Within PBEsol, HfTaNb in P3m1 is found to have a DOS near EF (about ±0.2 eV) of 1.295 states/eV per atom, a ⟨vF⟩ of 3.073 10⁵ m/s, a Hill-averaged shear modulus GH of 47.57 GPa, a Hill-averaged Young's modulus of 129.7 GPa, an elastic constant C11 of 224.9 GPa and an elastic constant C12 of 149.9 GPa.

A (10-10)-oriented surface of Ru3Sc3Ge2Si in P-62m (17.9 Å thick) was studied in r²SCAN+SOC, where its DOS near EF (about ±0.2 eV) equals 0.367 states/eV per atom.

Within HSE06, the (001) surface of Rh2Ga5 in C2/c (7.1 Å film) is found to have a DOS near EF (about ±0.2 eV) of 0.260 states/eV per atom.

A (11-20)-oriented surface of calcium bismuth sulfide (Ca2BiS) in R-3m (8.0 Å thick) was studied in PBEsol (remark: doubtful), where its DOS near EF (about ±0.2 eV) equals 0.318 states/eV per atom.

A (311)-oriented surface of L12 AgPt3 in Pm-3m (3.6 Å thick) was studied in HSE06 (remark: doubtful), where its DOS near EF (about ±0.2 eV) equals 0.563 states/eV per atom.

Within vdW-DF, a (001)-oriented surface of BaAsF in Cmcm (8.7 Å thick) (remark: doubtful) is found to have a DOS near EF (about ±0.2 eV) of 0.294 states/eV per atom.

Within r2SCAN, a (001)-oriented surface of scandium germanide (ScGe3) in Cmcm (9.5 Å thick) is found to have a DOS near EF (about ±0.2 eV) of 0.458 states/eV per atom.

Within LDA, a (11-20) film of InGa4Bi (about 7 Å thick, with Sn for the outermost Ga) (remark: doubtful) is found to have a DOS near EF (about ±0.2 eV) of 0.548 states/eV per atom.

Within PBEsol, scandium telluride (Sc3Te4) in C2/m is found to have a DOS near EF (about ±0.2 eV) of 0.508 states/eV per atom.

intermetallic AuIn in P6_3/mmc was studied in r²SCAN+SOC, where its DOS near EF (about ±0.2 eV) equals 0.412 states/eV per atom and its ⟨vF⟩ equals 10.34 10⁵ m/s.

A (101)-oriented surface of intermetallic Ti2Cr in I4/mmm (11.6 Å thick) was studied in PBEsol, where its DOS near EF (about ±0.2 eV) equals 1.714 states/eV per atom.

A (100)-oriented film of intermetallic BaIn3Bi (thickness ≈ 7 Å, Ga substituted for the outermost In) was studied in r2SCAN, where its DOS near EF (about ±0.2 eV) equals 0.415 states/eV per atom.

Within r2SCAN, a (100)-oriented surface of intermetallic Ni4Zn in I4/m (8.3 Å thick) is found to have a DOS near EF (about ±0.2 eV) of 0.854 states/eV per atom, a spin polarization near EF of -62.88 % and a highest spin magnetic moment among all atomic sites of 0.810 μB.

BaScAu in P4/nmm was studied in rev-vdW-DF2, where its DOS near EF (about ±0.2 eV) equals 1.520 states/eV per atom.

Within PBEsol, a (100)-oriented surface of orthorhombic CrB (5.8 Å thick) is found to have a DOS near EF (about ±0.2 eV) of 0.969 states/eV per atom.

Within rVV10, the (110) surface of SrCaAuAg in F-43m (10.5 Å film) (remark: doubtful) is found to have a DOS near EF (about ±0.2 eV) of 0.779 states/eV per atom.